Simulation summary

[LDA] two α-In2Se3-type In2S3 layers, the upper one fourfold side up and the lower one fourfold side down, sliding from AbBcA BaCcB to AbBcA CbAaC stacking, 1 GPa out-of-plane compression, bottom-to-top site notation, anions capitalized (remark: not checked against measurements; a layer's own planes slip at some shifts, so it may keep its form only by symmetry): energy per unit length of a shear soliton (FK model) = 0.901 eV/nm, γDW (tensile, Frenkel-Kontorova) = 1.648 eV/nm, tensile domain wall width (Frenkel-Kontorova model) = 4.80 nm